Calculated properties

G0W0+BSE run on Mg6SO3Se2 (P1) finished: n_BSE(589 nm) = 2.077
G0W0+BSE run on HfZr2GeO8 (Cmm2) finished: n_BSE(589 nm) = 2.144
HSE06+BSE run on Ca1 Mg1 Se2 (R-3m) finished: n_BSE(589 nm) = 2.652
HSE06+BSE run on Ga1 N3 Sc2 (Immm), on the lattice of Sc2AlN3 finished: n_BSE(589 nm) = 3.118